crystal & symmetry & case & theory & result \\
\hline
Pt6TiSi2 & P-6 & -2% biaxial strain in the (0001) plane & DFT (PBE) & near-Fermi-level density of states (DOS, window half-width ≈ 0.2 eV) 0.223 states/eV per atom; strain-induced change in total energy 6.488 meV atom⁻¹; mean in-plane stress σ$_{∥}$ (positive = tensile) -3.625 GPa \\
ordered Ga$_{0.5}$Al$_{0.5}$As$_{0.5}$Sb$_{0.5}$ & I2$_{1}$2$_{1}$2$_{1}$ & - & MS2 & heat of formation -0.31 eV/atom \\